crystal, symmetry, case, functional, result
NdCoGaH, P4/nmm, (102) surface, r²SCAN, electron work function 3.78 eV
Ge₂As₂Te₅, "P-3m1, trigonal", -, r²SCAN+D4, modulus of rigidity 27 GPa; elastic modulus (E) 66 GPa
mercury neptunium oxide Hg₂NpO₄, "P-1, triclinic", -, r²SCAN+rVV10, modulus of rigidity 20 GPa; elastic modulus (E) 52 GPa
RbPt10Ge4, P4/mmm, (001) surface, r²SCAN, surface energy γ 0.18 J/m2